HSE06 run on Pb2ClF5 [I4mm] (remark: doubtful: the cell and its end members may not have kept one structure) finished: energy of mixing from PbF3 and PbCl3 in the Fm-3m structure = -2.164 meV/atom